DFT results

rhombohedral CuLiClBr (R3m); r2SCAN; calculated smallest direct gap 1.767 eV